PET-MAD-S 1.6 (machine-learned potential) predicts that B2 CdAg (lattice fixed to that of MgAg) has a Voigt–Reuss–Hill shear modulus of 18.97 GPa, an E<sub>VRH</sub> of 53.30 GPa, a second-order elastic constant C<sub>11</sub> of 96.23 GPa, a second-order elastic constant C<sub>12</sub> of 92.34 GPa, a second-order elastic constant C<sub>44</sub> of 54.25 GPa and a Poisson's ratio (Voigt–Reuss–Hill average) of 0.405.